When tetragonal NiCu4 (space group P4_2/m, tetragonal) (12 GPa) is calculated with DFT (PBEsol), the cell volume per atom is 10.5 Å^3/atom. When tetragonal MgNi5Sn (space group P4/mmm, tetragonal) is calculated with DFT (r2SCAN), the density ρ is 7.770 g/cm^3, the nearest-neighbor distance averaged over all atoms is 2.513 Å, the cell length a is 3.536 Å, the lattice constant c is 7.461 Å and the mean first-shell distance at the Ni site is 2.537 Å.